{"formula": "MgMn6O12", "sg": "Cc", "xc": "r2SCAN meta-GGA", "rigidity modulus [GPa]": 84, "Young's modulus of elasticity [GPa]": 205}
{"formula": "Ti4WIr3", "sg": "Im-3m", "xc": "DFT (PBEsol)", "rigidity modulus [GPa]": 57, "Young's modulus of elasticity [GPa]": 159}
{"formula": "Rb2AuI4", "sg": "Pbam", "xc": "r2SCAN meta-GGA", "rigidity modulus [GPa]": 4, "Young's modulus of elasticity [GPa]": 9}
{"formula": "NbVO4", "sg": "P2_1/c", "xc": "r2SCAN+U", "rigidity modulus [GPa]": 102, "Young's modulus of elasticity [GPa]": 264}
{"formula": "vanadium antimonate (VSbO4)", "sg": "I4_1md", "xc": "r2SCAN meta-GGA", "rigidity modulus [GPa]": 111, "Young's modulus of elasticity [GPa]": 284}
{"formula": "Fe2Ga3Si", "sg": "Fd-3m", "xc": "r2SCAN meta-GGA", "rigidity modulus [GPa]": 60, "Young's modulus of elasticity [GPa]": 153}
{"formula": "Co2Mn3O8", "sg": "Pmn2_1", "xc": "r2SCAN meta-GGA", "rigidity modulus [GPa]": 69, "Young's modulus of elasticity [GPa]": 181}
{"formula": "HfAg", "sg": "P4/nmm", "xc": "r2SCAN meta-GGA", "rigidity modulus [GPa]": 54, "Young's modulus of elasticity [GPa]": 143}
{"formula": "SrCuGe3", "sg": "I4mm", "xc": "r2SCAN meta-GGA", "rigidity modulus [GPa]": 36, "Young's modulus of elasticity [GPa]": 93}
{"formula": "ZrTiC", "sg": "C2/m", "xc": "r2SCAN meta-GGA", "rigidity modulus [GPa]": 68, "Young's modulus of elasticity [GPa]": 173}
{"formula": "trirutile-type nickel tantalate", "xc": "r2SCAN+U", "rigidity modulus [GPa]": 95, "Young's modulus of elasticity [GPa]": 249}
{"formula": "Nb5Ga3", "sg": "I4/mcm", "xc": "DFT (PBEsol)", "rigidity modulus [GPa]": 84, "Young's modulus of elasticity [GPa]": 219}
{"formula": "MgCoO2", "sg": "P2_1/m", "xc": "r2SCAN+U", "rigidity modulus [GPa]": 104, "Young's modulus of elasticity [GPa]": 261}
{"formula": "scandium carbodiimide (Sc2(CN2)3)", "sg": "R-3c", "xc": "r2SCAN meta-GGA", "rigidity modulus [GPa]": 32, "Young's modulus of elasticity [GPa]": 85}
{"formula": "SnGeTe2", "sg": "Pm", "xc": "r2SCAN+rVV10", "rigidity modulus [GPa]": 23, "Young's modulus of elasticity [GPa]": 57}
{"formula": "Hf3ZnSi3", "sg": "C2/m", "xc": "r2SCAN meta-GGA", "rigidity modulus [GPa]": 92, "Young's modulus of elasticity [GPa]": 229}
{"formula": "olivine-type CaYGaO4", "xc": "r2SCAN meta-GGA", "rigidity modulus [GPa]": 60, "Young's modulus of elasticity [GPa]": 156}
{"formula": "KSrNb2O6", "sg": "P4/mmm", "xc": "r2SCAN meta-GGA", "rigidity modulus [GPa]": 110, "Young's modulus of elasticity [GPa]": 278}
{"formula": "CsAgTe2", "sg": "C2/m", "xc": "r2SCAN+rVV10", "rigidity modulus [GPa]": 8, "Young's modulus of elasticity [GPa]": 22}
{"formula": "LaPt5", "sg": "P6/mmm", "xc": "r2SCAN meta-GGA", "rigidity modulus [GPa]": 77, "Young's modulus of elasticity [GPa]": 205}
{"formula": "Mg2HgS3", "sg": "Fdd2", "xc": "r2SCAN+rVV10", "rigidity modulus [GPa]": 18, "Young's modulus of elasticity [GPa]": 49}
{"formula": "Cu2ZnSiTeSe3", "sg": "Cm", "xc": "r2SCAN meta-GGA", "rigidity modulus [GPa]": 30, "Young's modulus of elasticity [GPa]": 79}
{"formula": "TlSeS", "sg": "C2", "xc": "r2SCAN+rVV10", "rigidity modulus [GPa]": 10, "Young's modulus of elasticity [GPa]": 27}
{"formula": "Pb3CrO6", "sg": "P21/m", "xc": "r2SCAN+U", "rigidity modulus [GPa]": 16, "Young's modulus of elasticity [GPa]": 42}